| Formula | Space group | Case | Method | Result |
|---|---|---|---|---|
| ordered Sn0.5Ge0.25Si0.25 | P-4m2, #115 | - | DFT-LDA | elastic constant C33 101.1 GPa; elastic constant C44 50.74 GPa; Poisson's ratio (Hill average) 0.226; Vickers hardness (empirical estimate) 6.211 GPa; longitudinal speed of sound in a polycrystal 4.684 km/s; transverse speed of sound in a polycrystal 2.788 km/s |
| chalcopyrite copper aluminum sulfide | - | lattice parameters set to CuGaS2 values | GGA-PBEsol | elastic constant C33 118.1 GPa; elastic constant C44 49.80 GPa; Poisson's ratio (Hill average) 0.318; longitudinal speed of sound in a polycrystal 6.206 km/s; transverse speed of sound in a polycrystal 3.209 km/s; elastic Debye temperature 406.0 K |
| ZnCu | P63/mmc, #194 | - | GGA-PBEsol | elastic constant C33 251.7 GPa; elastic constant C44 52.90 GPa; Drude plasma energy (mean over directions) 9.072 eV; Drude plasma energy (in the basal plane) 8.939 eV; Drude plasma energy (along c) 9.333 eV; resistivity times mean free path, ρλ (mean over directions) 7.086 10⁻¹⁶ Ω m² |
| Zn2SSe | P3m1 | - | GGA-PBEsol | elastic constant C33 137.2 GPa; elastic constant C44 25.40 GPa; Poisson's ratio (Hill average) 0.313; longitudinal speed of sound in a polycrystal 4.818 km/s; transverse speed of sound in a polycrystal 2.513 km/s; elastic Debye temperature 304.8 K |
| ordered GaP0.5As0.5 | P3m1, #156 | - | GGA-PBEsol | elastic constant C33 170.7 GPa; elastic constant C44 38.13 GPa; Poisson's ratio (Hill average) 0.244; Vickers hardness (empirical estimate) 7.121 GPa; longitudinal speed of sound in a polycrystal 5.402 km/s; transverse speed of sound in a polycrystal 3.143 km/s |
| GaBP2 | P-4m2 | +2% biaxial strain in the (001) plane | GGA-PBEsol | elastic constant C33 202.6 GPa; elastic constant C44 97.52 GPa; energy relative to the unstrained cell 8.193 meV/atom; mean in-plane stress, positive in tension 4.139 GPa; Poisson's ratio (Hill average) 0.195; longitudinal speed of sound in a polycrystal 7.556 km/s |
| cristobalite-like boron phosphate | - | - | GGA-PBEsol | elastic constant C33 158.8 GPa; elastic constant C44 61.17 GPa; Poisson's ratio (Hill average) 0.109; longitudinal speed of sound in a polycrystal 7.029 km/s; transverse speed of sound in a polycrystal 4.655 km/s; elastic Debye temperature 688.3 K |
| SrZn2As2 | P-3m1, #164 | - | GGA-PBEsol | elastic constant C33 108.4 GPa; elastic constant C44 19.19 GPa; Poisson's ratio (Hill average) 0.285; longitudinal speed of sound in a polycrystal 4.275 km/s; transverse speed of sound in a polycrystal 2.344 km/s; elastic Debye temperature 278.2 K |